DFT results

TaMoSe3S, 2D slab by MACE-MPA-0 (machine-learned potential) → energy of mixing from TaMoSe4 and TaMoS4 as such sheets -2.423 meV/atom